DFT results

r²SCAN gives InVF6 (indium vanadium fluoride) (Fm-3m) (remark: doubtful: the average over energy may be far from the value at the Fermi level itself, and can even change the other way) a density of states within about 0.2 eV of the Fermi level of 1.010 states/eV per atom. GGA-PBEsol predicts that Ru2RhNiAl4 intermetallic (P4mm) has a density of states within about 0.2 eV of the Fermi level of 0.483 states/eV per atom, a shear modulus (Hill average) of 110.7 GPa, a Young's modulus (Hill average) of 281.0 GPa, an elastic constant C11 of 318.8 GPa, an elastic constant C12 of 149.5 GPa and an elastic constant C13 of 136.4 GPa. optB88-vdW predicts that TiPtGe2 (titanium platinum germanide) (Pmc2_1) has a density of states within about 0.2 eV of the Fermi level of 0.599 states/eV per atom. r²SCAN gives Ru3GaC (ruthenium gallium carbide) (Pm-3m) a density of states within about 0.2 eV of the Fermi level of 0.879 states/eV per atom, a shear modulus (Hill average) of 135.9 GPa, a Young's modulus (Hill average) of 348.9 GPa, an elastic constant C11 of 534.6 GPa, an elastic constant C12 of 135.9 GPa and an elastic constant C44 of 104.7 GPa. r²SCAN predicts that Ga2Sb2Se3Te3 (P2/m) has a density of states within about 0.2 eV of the Fermi level of 0.399 states/eV per atom. r2SCAN+rVV10 predicts that BaHgSb2 (barium mercury antimonide) (P4/nmm) (remark: doubtful) has a density of states within about 0.2 eV of the Fermi level of 0.179 states/eV per atom. HISS predicts that TaCr5 (Cmmm) (on the lattice of VCr5) has a density of states within about 0.2 eV of the Fermi level of 0.381 states/eV per atom. TM predicts that Sr3Tl intermetallic (P4/mmm) (remark: doubtful) has a density of states within about 0.2 eV of the Fermi level of 1.002 states/eV per atom. TM gives Sc2NiAl3 (R-3m) a density of states within about 0.2 eV of the Fermi level of 0.745 states/eV per atom. BEEF-vdW gives indium(I) selenide (C2/m) (P = 4 GPa) a density of states within about 0.2 eV of the Fermi level of 0.175 states/eV per atom. GGA-PBEsol gives Lu2NiIrAl4 intermetallic (Amm2) a density of states within about 0.2 eV of the Fermi level of 0.538 states/eV per atom. r²SCAN predicts that As4Cd2SiSn (I-42m) has a density of states within about 0.2 eV of the Fermi level of 0.054 states/eV per atom.